Simulation summary

When Y6IrTe5 (space group C2/m) is calculated with r2SCAN+rVV10, the electrons per atom (filled shells, Y 4d) is 2.1, the band centre from the Fermi level (filled shells, Y 4d) is -2.82 eV, the electrons per atom (filled shells, Ir 5d) is 7.9, the band centre from the Fermi level (filled shells, Ir 5d) is -2.85 eV, the electrons per atom (filled shells, Te 5s) is 1.7 and the band centre from the Fermi level (filled shells, Te 5s) is -12.25 eV.
When cubic Ag₈Ca₃ (space group Im-3m, no. 229) is calculated with r²SCAN, the states at the Fermi level is 0.41 per eV per atom.
We ran HSE on tetragonal PdK₂Br₅ (space group I4mm, no. 107) and found that its sizes of the largest moments within atomic spheres (Pd) is 0.41 μB and its sizes of the largest moments within atomic spheres (Br) is 0.25 μB.
We ran r²SCAN on Ca5In2Sb (space group I4/mcm) and found that its net spin moment (with spin-orbit coupling) is 0.54 μB per formula unit.
When monoclinic NiFrO₂ (space group C2/m, no. 12) is calculated with r2SCAN+U, the hole mass (along c) is 2.2 m_e.
When orthorhombic Sn₄Y (space group Imma, no. 74) is calculated with r²SCAN, the computed band gap with spin-orbit coupling is 0.00 eV.
We ran r2SCAN+rVV10 on monoclinic Y₆Si₂PTe₃ (space group C2/m, no. 12) and found that its energy of formation is -1.50 eV per atom.
We ran r²SCAN on orthorhombic Cd₂BaO₃ (space group Pmmn, no. 59) and found that its nearest neighbours (Cd–O) is 2.19 Å and its nearest neighbours (Ba–O) is 2.71 Å.